Task: estimate the r2SCAN meta-GGA result for N on S's site next to Ta on W's site in 2H-WS2 in P63/mmc (2H polytype, at the measured lattice, charge -1, Cs symmetry, local vibrational mode: the 2nd highest of 4, mainly a stretch of Ta-N).
Answer: share of the mode's kinetic energy (on the defect's N) 0.95, share of the mode's kinetic energy (on a Ta 2.03 Å from the defect's N) 0.02 and angle of the motion from the c axis (for the defect's N) 66 degrees

Q: What does r2SCAN on HSE06 geometries give for Y replacing Hf neighboring the Li interstitial (Y$_\text{Hf}$–Li$_\text{i}$) in baddeleyite-type hafnium(IV) oxide (charge -1, spin 1/2, about C1 symmetry, nucleus: Hf with 7 O at 2.04 to 2.26 Å, 3.64 Å from the atom with the most spin) (remark: hardly checked against measurements for such a metal; this charge is never the stable one; the orbital term is left out, and may be large; the isotropic part lacks core polarization)?
A: The isotropic ¹⁷⁷Hf hyperfine coupling a is 11.1 MHz and the axial ¹⁷⁷Hf hyperfine coupling b (A∥ = a + 2b) is -0.38 MHz.

Q: What does rev-vdW-DF2//r2SCAN+rVV10 give for the reaction O-SnMe(NMe2)2* + H2O → O-SnMe(NMe2)(OH)* + HNMe2 (co-reactant's ligand exchange; following O-H* + SnMe(NMe2)3 → O-SnMe(NMe2)2* + HNMe2; the grafted Sn is bonded to one O and one OH of the surface) on hydroxylated (110) face of rutile SnO$_2$ with 4.7 terminal OH and 4.7 bridging OH per nm² (1.29 nm² cell) (remark: r2SCAN+rVV10 missed its lab check on barriers; a barrierless path may exist; a lower path may exist; no saddle was found; sensitive to the slab's thickness)?
A: The activation barrier (from the adsorbed state) is 0.29 eV.

Task: estimate the PBEsol ΔSCF on r2SCAN geometries result for F replacing C neighboring Mg replacing Si (F$_\text{C}$–Mg$_\text{Si}$) in 4H-carborundum in P6$_3$mc (4H polytype, charge -1, on the C site with 4 Si at 1.89 Å and the Si site with 4 C at 1.89 to 1.90 Å, atom: C with 3 Si at 1.81 to 1.82 Å and 1 Mg at 2.06 Å, 2.1 Å from the defect) (remark: such values missed their lab check).
Answer: core-level C 1s binding-energy shift (relative to the same site in the perfect crystal) -1.54 eV and core-level C 1s binding-energy shift (relative to the mean over C's sites in the perfect crystal) -1.52 eV

Task: estimate the optB88-vdW on rev-vdW-DF2 geometries result for an ordered monolayer of the sulfonic acid C4H10O3S (R-SO3H → RSO3* + ½ H2, R = butyl) on bare Al(111) (4.15 molecules per nm², 2 per cell) (remark: this kind of calculation missed its lab check; such changes were mostly too negative; noisy by about 0.05 eV; a thicker slab binds a little more weakly).
Answer: change in work function on coating -0.87 eV

Task: estimate the ωB97M-V/C-PCM//B3LYP-D4 result for oxidation in aqueous solution of the Si-Si bond in SiF-Si at a corner atom of a ten-silicon-atom cage capped with H, mimicking a (111) face, by HO$_2$⁻ ions (3 further explicit waters, etchant at 1 mol/L, multistep oxidation) (remark: this method missed its lab check).
Answer: Gibbs energy of the intermediate relative to the separated reactants (with the bond whole, 25 °C) -0.7 kJ/mol and Gibbs energy of the second transition state relative to the separated reactants (Si-O forms, Si-Si breaks, O-O breaks and H transfer, 25 °C) 28.4 kJ/mol

Q: What does HSE06 hybrid DFT give for Zn replacing Al neighboring the H interstitial (Zn$_\text{Al}$–H$_\text{i}$) in α-aluminum(III) oxide in R$\bar{3}$c (in its lowest form at each charge) (remark: the supercell may bias an open shell's anisotropy; not checked against measurements)?
A: The slope of the formation energy with tensile biaxial strain in the (001) plane (charge +1, Fermi level at the valence band top) is -164 meV/%, the slope of the formation energy with tensile strain under uniaxial stress along [100] (charge +1, Fermi level at the valence band top, minimum over orientations) is -99 meV/% and the slope of the formation energy with tensile strain under uniaxial stress along [100] (charge +1, Fermi level at the valence band top, maximum over orientations) is -35 meV/%.

Task: estimate the HSE06 hybrid DFT result for Be replacing Ga neighboring Si replacing Ga (Be$_\text{Ga}$–Si$_\text{Ga}$) in beta-gallium sesquioxide (in its lowest form at each charge) (remark: not checked against measurements).
Answer: lowest principal value of the elastic dipole (positive if it expands the crystal) (charge 0) -17.1 eV, middle principal value of the elastic dipole (positive if it expands the crystal) (charge 0) -15.6 eV and highest principal value of the elastic dipole (positive if it expands the crystal) (charge 0) -11.3 eV

Task: estimate the transition-state theory on HSE06-D3(BJ)//r2SCAN+rVV10 with a ωB97M-V cluster correction result for the reaction SiHCl3(g) → SiCl3* + H* (dissociative adsorption) at the two atoms of one dimer (bare Ge and bare Ge) on otherwise Cl-covered Ge(001)-2×1 (2.56 nm² cell) (remark: r2SCAN+rVV10 missed its lab check on barriers).
Answer: log10 of the rate of crossing the barrier in s⁻¹ (from the gas at 1 Torr, per free site, 300 °C) -4.0, log10 of the rate of crossing the barrier in s⁻¹ (from the gas at 1 Torr, per free site, 400 °C) -3.2, log10 of the rate of crossing the barrier in s⁻¹ (from the gas at 1 Torr, per free site, 500 °C) -2.7, log10 of the rate constant of crossing the barrier in s⁻¹ (from the adsorbed state, 300 °C) 0.8, log10 of the rate constant of crossing the barrier in s⁻¹ (from the adsorbed state, 400 °C) 2.5 and log10 of the rate constant of crossing the barrier in s⁻¹ (from the adsorbed state, 500 °C) 3.7

Task: estimate the r2SCAN+rVV10 result for Nb replacing As (Nb$_\text{As}$) in diarsenic triselenide (As$_2$Se$_3$) in C2/m (on the 4i site with 6 Se neighbours at a mean 2.68 Å) (remark: this charge state isn't settled).
Answer: Bader charge of the Nb atom (defect charge 0) 1.71 e

Q: What does ωB97M-V//r2SCAN+rVV10 give for the reaction CaCl2(NH3)* + 2 H* (on O) → Ca vacancy holding 2 H + CaCl2(NH3)(g) at a top Ca atom (originally bonded to 5 O) on clean CaO(100) surface (1.37 nm² cell) (remark: not checked against measurements; a state may be metastable)?
A: The desorption energy of the etch product is 3.71 eV.

Q: What does HSE06 on r2SCAN geometries give for an O atom (bonded to 2 In and 1 Zn at 1.94 to 2.11 Å) in a-InGaZnO$_4$ (cooling rate 3 K/ps) (defect-free, quenched sample 6) (remark: such values missed their lab check; a learned potential made the glass)?
A: The quadrupole coupling C_Q of ¹⁷O is 5.70 MHz.